Simulation summary

HfSnS₂Se₂ (space group Pm); PET-OMAD-S+D3(BJ) (machine-learned potential) (remark: without LO-TO splitting); maximum zone-center phonon frequency (no LO-TO splitting) 315 1/cm